r2SCAN+rVV10 run on InSn2GeTe4 in P2/m finished: reflectivity for light of wavelength 450 nm = 70 %, reflectivity for light of wavelength 550 nm = 70 %, reflectivity for light of wavelength 633 nm = 71 %, reflectivity for light of wavelength 650 nm = 70 %